Computed values

| formula | case | functional | remark | ground-state IAO charge of Si [e] |
|---|---|---|---|---|
| SiO₂-covered Si(001) (model #2) | Si atom (bonded to 4 Si at 2.35 to 2.36 Å; 9.2 Å into the Si from the interface) in a stack | HSE06 | one small model of the interface | 0.00 |